First-principles data

Crystal, Case, Theory, Remark, Log10 of the equilibrium constant at 25 °C
uptake of one C6H8O7 molecule by [WO(OH)3(H2O)2](aq) to produce [WO(C6H6O7)(OH)(H2O)](aq) with loss of 3 H2O, "ligand, in any protonation state: citrate", r2SCAN-D4/SMD//B3LYP-D4 with no outer waters, "not checked against measurements, and ωB97M-V/SMD's mean absolute error on binding constants is 9.3 log units", 7.9
the aqueous equilibrium [MoO(OH)3(H2O)] + C2H2O4 ⇌ [MoO(C2O4)(OH)(H2O)2] + H2O, "ligand, in any protonation state: oxalate", r2SCAN-D4/SMD//B3LYP-D4 with no outer waters, "not checked against measurements, and ωB97M-V/SMD's mean absolute error on binding constants is 9.3 log units", 7.8